Simulation summary

BaBiSbO6 in P312 | r²SCAN | me*: 0.51 m0
Sc2S2Te in I4/mmm | r2SCAN-L | direction-averaged hole mass mh (harmonic mean): 0.447 m0
monoclinic trilithium vanadate (Li₃VO₄) in No. 13, -2% uniaxial strain parallel to [010] | PET-MAD-S 1.6+D3(BJ) (machine-learned potential) | E(ε) − E(0): 1.779 meV atom⁻¹ | uniaxial stress (tension positive): -3.638 GPa
La2Rh in R-3m | vdW-DF-C09 (remark: doubtful: it includes the strain energy of another functional's geometry) | formation energy: -0.46 eV/atom
cubic gallium bismide (GaBi) in No. 221 | GGA-PBEsol | mean atomic volume: 24.6 Å³/atom
cubic K₃SbO₄ in No. 218 | SCAN | me*: 0.49 m0
cubic TiMo₄In in No. 216 | HSE | density of states within about 0.2 eV of the Fermi energy: 0.636 states/eV per atom
triclinic Hg₂SnGeSb₃P in No. 1 | SCAN+rVV10 | density of states within about 0.2 eV of the Fermi energy: 0.051 states/eV per atom
rhombohedral ScGe₃O₆H₃ in No. 160 | r²SCAN | me*: 0.87 m0
hexagonal Au₂SnBi in No. 187 | r²SCAN (remark: doubtful: the average over energy may be far from the value at the Fermi level itself, and can even change the other way) | density of states within about 0.2 eV of the Fermi energy: 0.395 states/eV per atom
CePtSi in P63/mmc | DFT-LDA | computed band gap Eg: 0.00 eV [measured: CePtSi (I41md): band gap 0 eV (a metal, no gap)]
CdHgS2 in P21/m | rev-vdW-DF2 | direction-averaged hole mass mh (harmonic mean): 0.276 m0
monoclinic BaSrGeS₄ in No. 11, -1.6% uniaxial strain parallel to [100] | GGA-PBEsol (remark: doubtful) | me*: 0.74 m0
monoclinic W₂ReS₃Se₃ in No. 8 | SOGGA (remark: doubtful: it includes the strain energy of another functional's geometry) | formation energy: -0.57 eV/atom
tetragonal BaPbTa₂S₆ in No. 123 | r2SCAN+rVV10 | formation energy: -1.28 eV/atom
BaSrTi2Sn4O12 in I4mm, +2% biaxial strain in the (001) plane, other dimensions held | GGA-PBEsol | direction-averaged hole mass mh (harmonic mean): 0.986 m0 | E(ε) − E(0): 10.43 meV atom⁻¹ | mean biaxial stress (tension positive): 6.494 GPa
tetragonal MnCo₂InN in No. 123, -1.6% uniaxial strain parallel to [001] | HSE | computed band gap Eg: 0.00 eV
trigonal Ni₂Cu₃In₅ in No. 156 | r²SCAN | density of states within about 0.2 eV of the Fermi energy: 0.496 states/eV per atom
6H-zinc(II) sulfide in No. 186, -3% uniaxial strain parallel to [112̄0] | r²SCAN | direction-averaged hole mass mh (harmonic mean): 0.476 m0 | E(ε) − E(0): 5.553 meV atom⁻¹ | uniaxial stress (tension positive): -3.072 GPa [measured: unstrained ZnS (phase not stated): hole mass 0.58 m_e]
Ag4SiGeS6 in Cm | HSE | computed minimum direct energy gap: 2.264 eV
Zr2Au2C in R-3m | vdW-DF3-opt2 | density of states within about 0.2 eV of the Fermi energy: 0.454 states/eV per atom
trigonal HfVSn₃S₁₀ in No. 156 | rev-vdW-DF2 | computed band gap Eg: 0.00 eV
orthorhombic V₄Ni in No. 69 | GGA-PBEsol | mean atomic volume: 12.4 Å³/atom
trigonal Ag₂CdSTe in No. 156 | PET-OMat-S (machine-learned potential) | elastic stiffness c11: 59.81 GPa | elastic stiffness c12: 56.55 GPa | elastic stiffness c13: 37.56 GPa | elastic stiffness c33: 67.81 GPa | elastic stiffness c44: 2.08 GPa
orthorhombic Cs₂KRbMg₂Cd₂Sb₄ in No. 42, -1.2% uniaxial strain parallel to [100] | HSE | computed band gap Eg: 0.82 eV
Cu5Sn in R32 | SCAN | density of states within about 0.2 eV of the Fermi energy: 0.273 states/eV per atom
orthorhombic Hf₄Ru₃Co in No. 47, biaxially strained by -0.5% in the (001) plane | r²SCAN | density of states within about 0.2 eV of the Fermi energy: 0.358 states/eV per atom | spin polarization near the Fermi level: 43.73 % | largest atomic spin magnetic moment: 1.542 μ_B
zircon-type ZrSiO₄, biaxially strained by +1% in the (110) plane | GGA-PBEsol | E(ε) − E(0): 2.110 meV atom⁻¹ | mean biaxial stress (tension positive): 3.129 GPa
Sn₂SeTe, ultrathin sheet | r²SCAN | E_vac − E_CBM: 3.46 eV
V7Ga2O6 in C2/m | r²SCAN (remark: doubtful: a missing or small moment may come from starting with too little spin, or none) | density of states within about 0.4 eV of the Fermi energy: 0.642 states/eV per atom
monoclinic TiGeO₄ in No. 8 | MACE-MPA-0 (machine-learned potential) | mean atomic volume: 11.8 Å³/atom
triclinic C₃₄H₃₀N₄S₂ in No. 2 | HSE06+D3(BJ) | computed minimum direct energy gap: 1.295 eV